DFT results

crystal & space group & case & method & remark & unrelaxed formation energy [eV] & change of net moment [μB] \\
\hline
Co$_{11}$Ga$_{5}$Mn$_{4}$ & R$\bar{3}$m & neutral $\mathrm{Va_{Mn}}$ defect, 6c site (0, 0, 0.2), under Mn-rich conditions & DFT-r2SCAN & ends as Co on Mn's site beside a vacancy of Co & 2.89 & 0.0 \\
SV$_{3}$ & P4$_{2}$/nbc & neutral $\mathrm{Va_{V}}$ defect, Wyckoff position 8h (0.6, 0.25, 0), in the V-rich limit & DFT-r2SCAN & - & 1.39 & 0.0 \\